Calculated properties

With vdW-DF-cx, we obtain for CrCu3 (Fm-3m) (remark: not the ground state) a calculated band gap of 0.0 eV.
Calculations on ScGa3Al2N6 (P-4m2) with HLE16 yield a calculated band gap of 3.1 eV.
Calculations on Sn3Ge5 (Amm2) with PBEsol+SOC yield a calculated band gap of 0.0 eV.
Calculations on TaV3N4 (Cmm2) with HSE06 yield a calculated band gap of 0.0 eV.
With PBEsol, we obtain for BaPbSO6 (P312) a calculated band gap of 1.5 eV.
With DD-r2SCANH, we obtain for Sc2GaAlN4 (C2/m) a calculated band gap of 2.3 eV.
Calculations on LiGaSeS (I2_12_12_1) with GW (G0W0@HSE06) yield a calculated band gap of 4.5 eV.
With HSE06, we obtain for Pt3In4 (R-3m) (on the lattice of Rh3In4) a calculated band gap of 0.0 eV.